Relaxed structures from a DFT study of the reaction Ta(CH3)3Cl2* → Ta(CH2)(CH3)2Cl2* + H* on Al-terminated Al3Ta(110) precovered with 3.6 CH3CH(CH2)CH3 per nm²

They can include metastable forms and reference structures, such as a clean host or a free molecule. Learned potentials proposed many of the starting structures, and made any amorphous part.

A slab (Al66C20H45Ta18), relaxed in rev-vdW-DF2 with the first 48 atoms held:
149
Lattice="10.8783 0 0 -2.7196 12.8247 0 0 0 27.5" pbc="T T F"
Al 1.36 2.138 6
Al 4.079 2.138 6
Al 6.799 2.138 6
Al 9.518 2.138 6
Al -1.36 6.412 6
Al 1.36 6.412 6
Al 4.079 6.412 6
Al 6.799 6.412 6
Al -1.36 10.687 6
Al 1.36 10.687 6
Al 4.079 10.687 6
Al 6.799 10.687 6
Al 0 0 7.36
Ta 2.72 0 7.36
Al 5.439 0 7.36
Ta 8.159 0 7.36
Ta 0 4.275 7.36
Al 2.72 4.275 7.36
Ta 5.439 4.275 7.36
Al 8.159 4.275 7.36
Al 0 8.55 7.36
Ta 2.72 8.55 7.36
Al 5.439 8.55 7.36
Ta 8.159 8.55 7.36
Al 1.36 2.138 8.72
Al 4.079 2.138 8.72
Al 6.799 2.138 8.72
Al 9.518 2.138 8.72
Al -1.36 6.412 8.72
Al 1.36 6.412 8.72
Al 4.079 6.412 8.72
Al 6.799 6.412 8.72
Al -1.36 10.687 8.72
Al 1.36 10.687 8.72
Al 4.079 10.687 8.72
Al 6.799 10.687 8.72
Ta 0 0 10.079
Al 2.72 0 10.079
Ta 5.439 0 10.079
Al 8.159 0 10.079
Al 0 4.275 10.079
Ta 2.72 4.275 10.079
Al 5.439 4.275 10.079
Ta 8.159 4.275 10.079
Ta 0 8.55 10.079
Al 2.72 8.55 10.079
Ta 5.439 8.55 10.079
Al 8.159 8.55 10.079
Al 1.356 2.143 11.347
Al 6.793 2.136 11.387
Al -1.357 6.405 11.361
Al 4.089 6.415 11.371
Al -1.36 10.684 11.418
Al 1.362 10.687 11.375
Al 6.798 10.689 11.392
Al 4.068 2.145 11.497
Al 9.516 2.138 11.495
Al 1.364 6.414 11.493
Al 6.809 6.404 11.493
Al 4.081 10.69 11.494
Ta 5.439 4.275 12.745
Ta 2.734 8.552 12.731
Ta 8.151 0 12.754
Ta 0.003 4.278 12.75
Ta 8.181 8.54 12.772
Ta -0.022 12.82 12.762
Al 10.856 0.03 12.984
Al 8.162 4.245 12.996
Al 2.717 4.308 13.002
Al 0.026 8.505 12.957
Al 5.454 8.559 13.036
Al 2.706 12.809 13.038
Al 1.344 2.155 13.937
Al 6.772 2.133 14.005
Al -1.339 6.388 13.963
Al 4.086 6.421 13.973
Al 1.336 10.643 13.983
Al -1.364 10.68 14.049
Al 6.811 10.718 14.014
Al 9.494 2.108 14.336
Al 4.063 2.172 14.331
Al 6.789 6.375 14.331
Al 1.38 6.459 14.345
Al 4.086 10.677 14.322
C 3.432 2.539 16.241
H 0.875 8.066 16.167
C 9.854 2.059 16.329
H 2.348 2.308 16.33
H 8.212 5.727 16.332
C 7.181 6.133 16.305
C 1.188 7.007 16.287
C 3.766 10.653 16.324
H 1.805 12.799 16.319
H 0.079 2.056 16.438
H 3.508 3.636 16.357
H 6.425 9.65 16.39
H 4.387 6.066 16.488
H 2.667 10.62 16.453
H 6.567 12.803 16.541
H 7.19 1.317 16.621
H 6.133 4.268 16.603
H -0.685 5.98 16.607
H 4.204 8.559 16.633
H 9.54 3.036 16.748
H 4.083 11.629 16.73
H 2.188 7.052 16.758
H 7.255 7.138 16.762
H 1.153 4.319 16.872
C 9.267 0.904 17.154
C 6.292 5.217 17.157
C 0.215 6.259 17.201
C 4.374 9.518 17.16
H 0.276 12.807 17.224
C 4.051 0.309 17.256
C 4.135 1.826 17.406
H 5.202 2.118 17.391
C 4.931 5.848 17.427
C 5.88 9.699 17.35
C 7.815 1.19 17.524
C 0.837 4.962 17.709
H 6.1 10.676 17.812
H 4.284 5.192 18.029
H 5.046 6.801 17.966
H -0.767 8.044 17.991
H 6.307 8.916 17.998
H 7.371 0.376 18.119
H 7.743 2.119 18.112
H 1.825 12.612 18.09
H 0.262 0.383 18.153
H 0.136 4.386 18.333
H 7.967 4.428 18.323
H 1.731 5.183 18.317
C 10.101 0.642 18.414
C -0.269 7.134 18.362
H 2.598 9.257 18.408
C 6.977 4.88 18.489
C 3.679 9.43 18.526
H 2.482 1.971 18.817
C 3.546 2.253 18.756
H 3.61 3.341 18.904
H -0.984 6.593 19.003
H 0.583 7.445 18.988
H 6.965 12.641 19.014
H 10.13 1.542 19.051
H 6.374 4.179 19.09
H 7.125 5.797 19.084
H 4.09 8.613 19.142
H 3.812 10.371 19.085
H 4.074 1.765 19.591
